Calculated properties

According to AM05, NbAl (Cm) has a D(E) averaged from about 0.2 eV below to about 0.2 eV above E$_{F}$ of 0.602 states/eV per atom.

According to DFT-HSE06, NiCr$_{2}$ (No. 69) has a D(E) averaged from about 0.2 eV below to about 0.2 eV above E$_{F}$ of 0.575 states/eV per atom and a mean Fermi velocity ⟨v$_{F}$⟩ of 4.687 10⁵ m/s.

At the DFT (LDA) level, Hf$_{4}$O (No. 221) shows a D(E) averaged from about 0.2 eV below to about 0.2 eV above E$_{F}$ of 0.682 states/eV per atom.

At the SCAN level, Li2TiCrS4 (P2/m) shows a D(E) averaged from about 0.2 eV below to about 0.2 eV above E$_{F}$ of 0.195 states/eV per atom, a spin polarisation near the Fermi level of 80.62 % and a largest atomic spin magnetic moment of 3.045 μB.

According to MVS, Sn$_{4}$Au$_{2}$Pd (No. 166) (+3% uniaxial strain along [0001], other dimensions held) has a D(E) averaged from about 0.2 eV below to about 0.2 eV above E$_{F}$ of 0.385 states/eV per atom.

At the WC level, Nb2AlC MAX phase (P63/mmc) shows a D(E) averaged from about 0.2 eV below to about 0.2 eV above E$_{F}$ of 0.405 states/eV per atom.

According to DFT-r2SCAN, Al$_{2}$Pt$_{2}$La (No. 123) (on the lattice of LaPt2Zn2) has a D(E) averaged from about 0.2 eV below to about 0.2 eV above E$_{F}$ of 0.574 states/eV per atom, an isotropically averaged Drude plasma energy of 5.938 eV, a Drude plasma frequency for light polarized in the basal plane of 6.814 eV, an intraband plasma energy for polarisation parallel to the c axis of 3.594 eV, a ρ × λ (directional average) of 9.723 10⁻¹⁶ Ω m² and an in-plane ρλ product of 7.592 10⁻¹⁶ Ω m².

According to DFT-PBEsol, Mo$_{3}$W$_{4}$Nb$_{2}$ (No. 164) has a D(E) averaged from about 0.2 eV below to about 0.2 eV above E$_{F}$ of 0.499 states/eV per atom, a Hill shear modulus of 122.0 GPa, a Young's modulus (Voigt–Reuss–Hill average) of 318.9 GPa, an elastic stiffness constant C$_{11}$ of 429.3 GPa, an elastic stiffness constant C$_{12}$ of 192.8 GPa and an elastic stiffness constant C$_{13}$ of 206.2 GPa.